{"compound": "amorphous InGaZnO4 (cooled at 270 K/ps)", "system": "In atom (bonded to 5 O at 2.07 to 2.32 Å), defect-free, quenched sample 6", "method": "r²SCAN with semicore states", "remark": "such values missed their lab check, which had only other elements; a learned potential made the glass", "¹¹⁵In quadrupolar coupling constant C_Q [MHz]": -314}